DFT results

HgSbO$_3$ [No. 162]
functional: r2SCAN+rVV10
calculated density: 6.78 g/cc
E$_{compound}$ − E$_{competing}$ phases: 25 meV atom⁻¹
cohesive energy per atom: 3.62 eV per atom

Fe$_2$NaO$_4$ [No. 10], double counting: fixed, kelvin: 1200
functional: PBEsol+DMFT at 1200 K with a fixed double counting, paramagnetic
DMFT long-time local moment along one axis in the paramagnetic state, maximum over sites: 4.0 μB
maximum instantaneous local moment along a single axis (DMFT): 4.06 μB